Computed values

| Formula | System | Functional | Remark | Result |
|---|---|---|---|---|
| single Pt atom adsorbed at an A-type, square-microfaceted step of Zr(0001) | - | transition-state theory on PBEsol | the same calculation in r2SCAN+rVV10 missed its lab check on barriers; the prefactor is assumed, and may be tenfold off | Γex per path for step descent at 25 °C 3.9e+08 s⁻¹; Γex per path for step descent at 100 °C 2.2e+09 s⁻¹; Γex per path for step descent at 250 °C 1.6e+10 s⁻¹; Γex per path for step descent at 400 °C 4.8e+10 s⁻¹ |
| Ti:Hf0.25Zr0.75O2 in the non-polar Pbcn phase, 3.12% Ti on cation sites | relaxed lattice parameters and positions (zero stress), one Zr24Hf7TiO64 SQS, no configurational averaging | HSE06 on r²SCAN+rVV10 geometries | not checked against measurements | calculated band gap (counting any defect levels) 5.28 eV |